Compound & Space group & Case & Theory & Remark & Result \\
\hline
m-hafnia & - & Mg incorporated on the Hf sublattice complexed with Y incorporated on the Hf sublattice, most favourable atomic arrangement for each defect charge & r²SCAN & not checked against measurements & lowest principal value of the force dipole tensor at defect charge q = -1, Fermi level at the top of the valence band (positive when it dilates the crystal) 1.0 eV; median eigenvalue of P_ij for q = -1 and E_F = E_v (positive = lattice expansion) 7.6 eV; highest elastic dipole principal value for the defect with charge -1, Fermi level at the top of the valence band (expansion positive) 18.5 eV \\
4H-silicon carbide & #186 & Al incorporated on the Si sublattice complexed with B incorporated on the C sublattice, most favourable atomic arrangement for each defect charge & r²SCAN & not checked against measurements & minimum principal component of the elastic dipole tensor for q = 0 (positive = expansive) 1.8 eV; intermediate eigenvalue of the elastic dipole tensor in charge state 0 (positive for lattice expansion) 15.9 eV; largest principal value of the elastic dipole tensor in charge state 0 (positive for lattice expansion) 16.8 eV \\
α-aluminum oxide & #167 & F incorporated on the O sublattice complexed with Hf incorporated on the Al sublattice, most favourable atomic arrangement for each defect charge & HSE & not checked against measurements & minimum principal component of the elastic dipole tensor for q = 0 (positive = expansive) 22.4 eV; intermediate eigenvalue of the elastic dipole tensor in charge state 0 (positive for lattice expansion) 31.6 eV; largest principal value of the elastic dipole tensor in charge state 0 (positive for lattice expansion) 34.3 eV \\
silicon & - & substitutional In atom complexed with a substitutional Pt atom, most favourable atomic arrangement for each defect charge & DD-r2SCAN & - & lowest principal value of the force dipole tensor at defect charge q = +1, Fermi level at the top of the valence band (positive when it dilates the crystal) 4.7 eV; median eigenvalue of P_ij for q = +1 and E_F = E_v (positive = lattice expansion) 7.1 eV; highest elastic dipole principal value for the defect with charge +1, Fermi level at the top of the valence band (expansion positive) 7.1 eV \\